Simulation summary

DFT-r2SCAN gives Sc2Co3Si (space group P6_3/mmc) an electronic DOS at the Fermi energy of 0.68 per eV per atom. DFT-r2SCAN gives Sc4NiAu3 (space group P4/mmm) an electronic DOS at the Fermi energy of 0.63 per eV per atom. DFT-r2SCAN gives CaNi2Al4 (space group Pnma) an electronic DOS at the Fermi energy of 0.37 per eV per atom. DFT-r2SCAN gives CsV2OS2 (space group P4/mmm) an electronic DOS at the Fermi energy of 0.22 per eV per atom. DFT-r2SCAN gives V5Ru6Ir (space group Immm) an electronic DOS at the Fermi energy of 0.75 per eV per atom. DFT-r2SCAN predicts that Pd2AgGa2 (space group P4/mbm) has an electronic DOS at the Fermi energy of 0.31 per eV per atom. DFT-r2SCAN gives UPdPt6 (space group P4/mmm) an electronic DOS at the Fermi energy of 0.72 per eV per atom. DFT-r2SCAN gives EuGdH4 (space group P4/mmm) an electronic DOS at the Fermi energy of 0.36 per eV per atom. DFT-r2SCAN gives ScMg2Zn9 (space group R-3m) an electronic DOS at the Fermi energy of 0.36 per eV per atom. DFT-r2SCAN gives Sr2ZnScO5 (space group Cmc2_1) an electronic DOS at the Fermi energy of 0.51 per eV per atom. DFT-r2SCAN gives NpAsSe (space group P2_1/m) an electronic DOS at the Fermi energy of 0.057 per eV per atom. DFT-r2SCAN predicts that BaPt2ZnSn (space group I-4m2) has an electronic DOS at the Fermi energy of 0.51 per eV per atom. DFT-r2SCAN gives La2Ni4SnAs3 (space group P-4m2) an electronic DOS at the Fermi energy of 0.55 per eV per atom. DFT-r2SCAN gives HfPd4Pt3 (space group Immm) an electronic DOS at the Fermi energy of 0.68 per eV per atom. DFT-r2SCAN predicts that BaCo4B4 (space group P4_2/n) has an electronic DOS at the Fermi energy of 0.35 per eV per atom. DFT-r2SCAN gives Cu5Sn (space group C2/m) an electronic DOS at the Fermi energy of 0.28 per eV per atom.